First-principles data

compound; system; functional; remark; initial-state energy, E_IS, with the lone neutral site and NH3 in the gas phase as the energy zero [eV]; transition-state energy, E_TS, with the bare neutral site and NH3 in the gas phase as the energy zero [eV]; final-state energy relative to the isolated neutral site and gas-phase NH3 [eV]
ordinary Si–O bond near the interface between the SiO2 film and Si0.75Ge0.25(001) strained to match Si; 0.6 Å into the Si0.75Ge0.25 from interface 1, total charge 0, reaction: Si-O + NH3 → Si-NH2 + H-O; RPBE; "one path at one site in one model; the bonds that change differ from those named; not checked against measurements"; 1.14; 2.93; 2.75